First-principles data

- bare α-quartz SiO2(0001), closed by siloxane bridges, etch step (*O)2SiF2 + H2O(g) → (*O)SiF2(OH) + *OH (H2O breaking the Si-O back bond; once the site has reacted with 2 HF), surface unit cell of 1.44 nm²: transition-state theory on RPBE//r2SCAN+rVV10 (remark: r2SCAN+rVV10 missed its lab check on barriers) log10 of the rate in s⁻¹ at which a free site reacts over the barrier with the gas at 1 Torr, 25 °C -20.2, log10 of the rate in s⁻¹ at which a free site reacts over the barrier with the gas at 1 Torr, 250 °C -11.0, log10 of the rate in s⁻¹ at which a free site reacts over the barrier with the gas at 1 Torr, 600 °C -5.9